trigonal CaCeUO6 (P3m1, No. 156) was studied in r2SCAN+U, where its ΔEf equals -3.48 eV atom⁻¹.

hexagonal Rh6PbGe4 (P-6m2, No. 187) was studied in r²SCAN, where its ΔEf equals -0.45 eV atom⁻¹.

tetragonal Cs3SrH5 (P4/mmm, No. 123) was studied in r²SCAN, where its ΔEf equals -0.38 eV atom⁻¹.

tetragonal SrNiGa3 (I4mm, No. 107) was studied in r²SCAN, where its ΔEf equals -0.46 eV atom⁻¹.